DFT results

| compound | space group | system | functional | remark | result |
|---|---|---|---|---|---|
| Cd2SnSiP4 | I-4 | Cu substituting for Cd | r2SCAN, against HSE06's band edges | - | EA − EV 0.44 eV; trap depth of the deepest defect level, relative to the nearest band edge 0.44 eV |
| beta-InSe | P63/mmc | Au on In's site | r2SCAN+rVV10, against HSE06's band edges | - | EA − EV 0.54 eV; trap depth of the deepest defect level, relative to the nearest band edge 0.54 eV; defect-related photoluminescence (PL) peak energy 0.34 eV; classical capture barrier 0.09 eV |
| Mg3CdSe4 | P-43m | K substituting for Mg | r2SCAN+rVV10, against HSE06's band edges | - | EA − EV 1.23 eV; trap depth of the deepest defect level, relative to the nearest band edge 1.23 eV |
| In7AlAs8 | F-43m | Ag substituting for Al | r2SCAN+rVV10, against HSE06's band edges | - | EA − EV 0.11 eV; trap depth of the deepest defect level, relative to the nearest band edge 0.22 eV |
| SrZn2As2 | P-3m1 | Zn vacancy | a hydrogen-like model (on r2SCAN+rVV10's band mass) | a hydrogen-like estimate | EA − EV 0.02 eV; trap depth of the deepest defect level, relative to the nearest band edge 0.06 eV |
| Mg2SnGeP4 | I-4 | Ti substituting for Ge | r2SCAN, against HSE06's band edges | - | EA − EV 1.72 eV; trap depth of the deepest defect level, relative to the nearest band edge 0.55 eV; defect-related photoluminescence (PL) peak energy 1.61 eV; classical capture barrier 5.59 eV |
| As2Te2Se | R-3m | Zn substituting for As | a hydrogen-like model (on r2SCAN+rVV10's band mass) | a hydrogen-like estimate | EA − EV 0.00 eV; trap depth of the deepest defect level, relative to the nearest band edge 0.00 eV |
| Zn2TeSe | P-4m2 | Bi substituting for Te | r2SCAN+rVV10, against HSE06's band edges | - | EA − EV 0.89 eV; trap depth of the deepest defect level, relative to the nearest band edge 0.89 eV |
| Ag2In2Te3Se | C2 | interstitial O atom | r2SCAN+rVV10, against HSE06's band edges | - | EA − EV 0.92 eV; trap depth of the deepest defect level, relative to the nearest band edge 0.03 eV |
| Ag6SiO4(SO4) | I4_1/amd | Bi substituting for Si | r2SCAN, against HSE06's band edges | - | EA − EV 0.08 eV; trap depth of the deepest defect level, relative to the nearest band edge 0.08 eV |
| NiSi64 | R-3m | Mg substituting for Si | r2SCAN, against HSE06's band edges | - | EA − EV 0.12 eV; trap depth of the deepest defect level, relative to the nearest band edge 0.12 eV |
| SiO2 | Ibam | Ga on Si's site | r2SCAN, against HSE06's band edges | - | EA − EV 2.54 eV; trap depth of the deepest defect level, relative to the nearest band edge 2.54 eV; defect-related photoluminescence (PL) peak energy 3.65 eV; classical capture barrier 2.31 eV |